B3LYP-D4/C-PCM with no outer waters gives [Ni(C5H7O2)(H2O)4]+ (solvent: water) (octahedral, triplet, ligand bound by 2 carbonyl O; ligand, in any protonation state: acetylacetonate) a highest harmonic wavenumber of 3829 cm-1.

optB88-vdW on rev-vdW-DF2 geometries gives an ordered monolayer of the phosphonic acid C12H27O3P (R-PO(OH)2 → RPO3* + H2, R = dodecyl) on unmodified gold (111) (grafting density 3.43 molecules/nm², 1 per simulation cell) (remark: not checked against measurements; without the herringbone reconstruction) a reaction energy per molecule (from the uncoated surface and the gas, negative if favourable) of -0.12 eV.

PBEsol ΔSCF on r2SCAN+rVV10 geometries predicts that a C atom (bonded to 3 H and C) of intact adsorbed Pt(MeCp)Me3 on bare α-Al2O3(0001) (coverage 0.73 per nm²) (remark: not checked against measurements) has a core-level C 1s binding-energy shift (relative to C bonded to 3 H and C in gaseous Pt(MeCp)Me3) of -0.71 eV.

HSE06-D3(BJ)//r2SCAN+rVV10 predicts that the reaction O-H* + SiH3(NSi2H6) → O-SiH2(NSi2H6)* + H2 (first ligand exchange) on (101) face of α-cristobalite (SiO2) bearing 4.9 single silanols (≡Si–OH) per square nanometre (1.63 nm² surface cell) (remark: not checked against measurements) has an adsorption energy before reaction (negative if bound) of -0.65 eV, a reaction energy (from the separated reactants to the separated products) of -1.50 eV and a reaction energy (from the separated reactants to the adsorbed products, before desorption) of -1.37 eV.

harmonic transition-state theory on rev-vdW-DF2 gives loss of one H atom from adsorbed SiH3I to the surface, forming SiH2I* and H*, on Si-terminated WSi2(112) in the tetragonal phase (remark: this method missed its lab check on barriers; DFT didn't follow the whole path) a log10 of the forward rate constant in s⁻¹ (200 °C) of 9.9, a log10 of the forward rate constant in s⁻¹ (300 °C) of 10.3, a log10 of the forward rate constant in s⁻¹ (400 °C) of 10.5, a log10 of the backward rate constant in s⁻¹ (300 °C, per site at unit coverages) of 0.6 and a log10 of the reaction probability per collision from the gas (300 °C) of -1.3.

DFT-r2SCAN gives Pca2₁ HfO2 with Y on 6.25% and Nb on 6.25% of the cation sites ((001) film, -2% biaxial strain, one Hf28Y2Nb2O64 SQS) (remark: not checked against measurements) a lattice constant a of 5.152 Å, a lattice constant b of 4.942 Å and a lattice constant c of 5.138 Å.

rev-vdW-DF2//r2SCAN+rVV10 predicts that the reaction HF(g) → HF(surface, split or whole) on Si0.5Ge0.5(100)-(2×1) bearing one H on each dimer atom, following adsorption of 0.8 HF per square nanometre (surface unit cell of 1.23 nm²) (remark: r2SCAN+rVV10 missed its lab check on metals; a rebuilt layer, which a real surface needn't reach; one random arrangement of the alloy) has a mean reaction energy (from zero up to this coverage) of -1.08 eV.

transition-state theory on ωB97M-V//r2SCAN+rVV10 predicts that bis(ethylcyclopentadienyl)ruthenium adsorbed on 4H-SiC(0001), with one H on each top Si atom (0.98 nm² cell, gas at 10 Pa) (remark: not checked against measurements; crowded by its periodic images; on the hexagonally stacked one of this polytype's two terraces) has a log10 of the equilibrium fractional coverage by the intact molecule, ignoring reactions (250 °C) of -6.2.

LAK on r2SCAN geometries predicts that a Zn atom (neighbours O at 1.91, 1.92 and 1.97 Å; nearest metal Ga at 2.76 Å; 1.77 Å from the defect) at an O vacancy (charge +1; the missing O was bonded to 2 Ga and 1 Zn; nearest metals Ga at 1.6 Å, Zn at 1.8 Å, Ga at 2.1 Å, Zn at 3.4 Å and Zn at 3.4 Å) in non-crystalline Ga-Zn oxide of metal composition Ga:Zn = 1:5 (remark: not checked against measurements; a learned potential made the glass; the isotropic part lacks core polarization; this form is never the stable one in HSE06) has an isotropic ⁶⁷Zn hyperfine coupling of 43.1 MHz, a principal ⁶⁷Zn hyperfine value (smallest in size) of 29.1 MHz, a principal ⁶⁷Zn hyperfine value (middle in size) of 36.6 MHz and a principal ⁶⁷Zn hyperfine value (largest in size) of 63.5 MHz.

LC-ωPBE-D3(BJ)/SMD//B3LYP-D4 predicts that the aqueous cleavage of the Si-O bond of Si(CH3)-O at a corner of the cage Si4O6, whose other corners bear H (a cluster model of a low-k organosilicate) by water (3 further explicit waters, in pure water, direct path with no adduct) (remark: this method missed its lab check) has a Gibbs energy barrier at 25 °C (largest rise from the reactants or any minimum reached first) of 81.0 kJ/mol and a log10 of the Eyring rate per bond in s⁻¹ (25 °C, in pure water) of -1.4.

DFT-HSE06 predicts that an O vacancy with added H near the interface of amorphous HfO2 on amorphous SiO2 (0.3 Å into the amorphous HfO2 from interface 1) (remark: one site in one model; a lower structure may be missing; not checked against measurements) has a binding energy (positive if bound) relative to interstitial H 4.0 Å into the amorphous SiO2 (Fermi level at mid-gap of amorphous HfO2) of 1.11 eV.

DFT-r2SCAN predicts that a Ru substitutional (RuTi) in hcp titanium (remark: the same calculation in PBEsol missed its lab check) has a lowest principal value of the elastic dipole (positive if it expands the crystal) of -8.0 eV, a middle principal value of the elastic dipole (positive if it expands the crystal) of -4.7 eV and a highest principal value of the elastic dipole (positive if it expands the crystal) of 2.3 eV.

DFT-HSE06 gives Ga-site La (LaGa) in rhombohedral ZnInGaO4 (IGZO) (space group R3m) (ordered model, charge q = 0) (remark: its small supercell probably lowers the symmetry) a distance from La to O (the 3 nearest O) of 2.22 Å, a stretching force constant between La and O (the 3 nearest O) of 10.0 eV/Å², a distance from La to O (the 4th to 5th nearest O) of 2.29 Å and a stretching force constant between La and O (the 4th to 5th nearest O) of 6.4 eV/Å².

r2SCAN+rVV10 gives F adsorbed on clean InP(110), coverage 12.2 nm⁻² (surface unit cell of 1.47 nm²) (remark: a rebuilt layer, which a real surface needn't reach; from a provisional projection) a mean ICOHP of the intact back bonds to P before the modification (surface In bonded to 2 F of the added atoms) of -4.53 eV and a mean ICOHP of the intact back bonds to P after the modification (surface In bonded to 2 F of the added atoms) of -4.62 eV.

B3LYP-D4/C-PCM gives the first intermediate in the aqueous cleavage of the Si-Si bond of Si(OH)3-SiH2OH (a cluster model of silicon) by F⁻ (3 further explicit waters, etchant at 1 mol/L, associative path; at this point: adduct) a Si-Si distance (bond to the leaving group) of 2.350 Å, a Si-F distance (new bond) of 1.811 Å and an angle between the new bond and the bond to the leaving group of 81 degrees.

optB88-vdW//r2SCAN+rVV10 predicts that the reaction [C4H9O3P]H* + Hf(MeCp)2Me(OMe) → [C4H9O3P]Hf(MeCp)2(OMe)* + CH4 (Hf(MeCp)2Me(OMe) = methoxo(methyl)bis(methylcyclopentadienyl)hafnium) at a full inhibitor layer of butylphosphonic acid (bound by BuPO3H2 → PC4H10O3* + ½ H2; 5.4 per nm²), less one molecule per cell, on bare Cu(111) slab (1.48 nm² surface unit cell) (remark: not checked against measurements; the reference layer relaxed to a lower form) has a transition-state energy (relative to the separated reactants) of 1.62 eV, an activation barrier (from the adsorbed state) of 2.44 eV, a reaction energy (from the separated reactants to the adsorbed products) of 0.79 eV and a reaction energy (from the separated reactants to the separated products) of 0.47 eV.

r2SCAN + Boltzmann transport with a constant mean free path gives monoclinic AsF6Hg2 (space group C2/m) (r2SCAN-relaxed structure, a < c < b) (remark: not checked against measurements; without dispersion, so weakly bound layers or chains may lie too far apart) a transverse orbital magnetoresistance Δρ/ρ (averaged over three axes, with field times mean free path at 100 T nm) of 0.22 %, a transverse orbital magnetoresistance Δρ/ρ (averaged over three axes, with field times mean free path at 1000 T nm) of 22 %, a longitudinal orbital magnetoresistance Δρ/ρ (averaged over three axes, with field times mean free path at 100 T nm) of 0.009 % and a longitudinal orbital magnetoresistance Δρ/ρ (averaged over three axes, with field times mean free path at 1000 T nm) of 0.51 %.

rev-vdW-DF2//r2SCAN+rVV10 predicts that an inhibitor layer of 1-hexene (bound by BuCHCH2 → C6H11* + ½ H2) on bare W(110) slab (1.48 nm² surface unit cell) (remark: r2SCAN+rVV10 missed its lab check on layers' densities and losses) has a saturation coverage (until sites run out or further molecules gain over 1.9 eV less than the first) of 3.4 molecules per nm².

LAK ΔSCF on r2SCAN geometries gives a Zn atom (with a share of the trapped electrons; neighbours O at 1.99, 2.00 and 2.01 Å; nearest metal Ga at 2.54 Å; 1.72 Å from the defect) at an O vacancy (charge 0; the missing O was bonded to 1 In, 1 Ga and 1 Zn; nearest metals Ga at 1.5 Å, Zn at 1.7 Å, In at 2.4 Å, Zn at 3.2 Å and In at 3.7 Å) in amorphous multicomponent oxide with In, Ga and Zn cations in a mole ratio of 5:1:6 (remark: not checked against measurements; a learned potential made the glass) a core-level Zn 2p binding-energy shift (relative to its element's mean in the defect-free film) of -0.26 eV.

r2SCAN+rVV10 gives tetragonal (P42/nmc) HfO2 doped with 6.25 at.% Ce (cation basis) (film constrained in plane to the (001) net of the polar phase, biaxially strained by -3%, own lowest-energy orientation, alloy modeled by one Hf30Ce2O64 SQS) a mean Bader charge of Ce of 2.41 e, a mean Bader charge of Hf of 2.73 e and a mean Bader charge of O of -1.36 e.

harmonic transition-state theory on optB88-vdW//rev-vdW-DF2 predicts that the reaction Ru(cymene)(chd)* → Ru(cyclo[CH2CHCHCHCHCH])(cymene)* + H* on Ru(0001) precovered with 0.6 cymene per nm² (1.59 nm² cell, chd: 1,3-cyclohexadiene, cymene: p-cymene) (remark: the same calculation in rev-vdW-DF2 missed its lab check on clean surfaces' barriers; may be too fast, as any rise to the separated fragments isn't counted) has a log10 of the forward rate constant in s⁻¹ (200 °C) of 7.0, a log10 of the forward rate constant in s⁻¹ (300 °C) of 8.1 and a log10 of the forward rate constant in s⁻¹ (400 °C) of 8.8.

r2SCAN+rVV10//rev-vdW-DF2 gives the reaction Ru(chd)(CO)2* → Ru(chd)(CO)* + CO* on Al-terminated RuAl(100) (chd: 1,3-cyclohexadiene) (remark: the same calculation in rev-vdW-DF2 missed its lab check) an activation barrier from the adsorbed reactant of 1.80 eV.

DFT-HSE06 predicts that hexagonal Ba5Ga5Sn (space group P-6m2) (cell and coordinates from the r²SCAN meta-GGA) has a ballistic conductance per area (across the (0001) plane) of 0.160 ×10¹⁵ S/m², a ballistic conductance per area (across the (10-10) plane) of 0.189 ×10¹⁵ S/m², a ballistic conductance per area (across the (11-20) plane) of 0.201 ×10¹⁵ S/m² and a ballistic conductance per area (across the (10-11) plane) of 0.199 ×10¹⁵ S/m².

optB88-vdW//PBE0-D3(BJ) gives the gas-phase reaction CF3CHO → CF2CO + HF (remark: not checked against measurements) a reaction enthalpy at 298 K of 172.4 kJ/mol.